At the r²SCAN+rVV10 level, CsSnPS4 (Pnma) shows an energy separation between the two highest valence bands of 0.00 eV.
At the r²SCAN+rVV10 level, BaMgCdBi2 (P3m1) shows an energy separation between the two highest valence bands of 0.00 eV.
According to r²SCAN+rVV10, SnSb2F8 (C2/m) has an energy separation between the two highest valence bands of 0.29 eV.
At the r²SCAN level, K2NaTlF6 (Fm-3m) shows an energy separation between the two highest valence bands of 0.00 eV.
At the r²SCAN level, La3NbO7 (Pnma) shows an energy separation between the two highest valence bands of 0.00 eV.
According to r²SCAN, CaGa2As2 (P2/m) has an energy separation between the two highest valence bands of 0.27 eV.
At the r²SCAN level, SmMo2SbO9 (C2/c) shows an energy separation between the two highest valence bands of 0.00 eV.
According to r²SCAN+rVV10, Ba2Cd2O2SeS (P3m1) has an energy separation between the two highest valence bands of 0.00 eV.
According to r²SCAN+rVV10, Na5AgBr6 (C2/m) has an energy separation between the two highest valence bands of 0.04 eV.
At the r²SCAN+rVV10 level, K2AsS3 (C2/m) shows an energy separation between the two highest valence bands of 0.00 eV.
According to r²SCAN, Nd2V2O4(SeO3)4·H2O (C2/c) has an energy separation between the two highest valence bands of 0.00 eV.
At the r²SCAN+rVV10 level, TlDyP2Se6 (P21) shows an energy separation between the two highest valence bands of 0.09 eV.
At the r²SCAN level, Na3BS3 (C2/c) shows an energy separation between the two highest valence bands of 0.00 eV.
According to r²SCAN+rVV10, Mg2P2Se6 (R-3) has an energy separation between the two highest valence bands of 0.29 eV.
At the r²SCAN+rVV10 level, Pb3Te2I2 (C2/m) shows an energy separation between the two highest valence bands of 0.50 eV.
At the r²SCAN+rVV10 level, H3S2 (P1) shows an energy separation between the two highest valence bands of 0.06 eV.